Computed values

When CoPt3Ni2Si3 (space group Imm2) is calculated with r2SCAN, the DOS near E_F (about ±0.2 eV) is 0.630 states/eV per atom.
When Mn4NiC2As (space group P-6m2) is calculated with HSE06, the DOS near E_F (about ±0.2 eV) is 0.347 states/eV per atom, the spin polarization near the Fermi level is -25.35 % and the maximum spin magnetic moment on a single atom is 2.827 Bohr magnetons.